Calculated properties

We ran HSE06 hybrid DFT on AgCrTe2 (R-3m) and found that its formation energy is -0.4 eV/atom.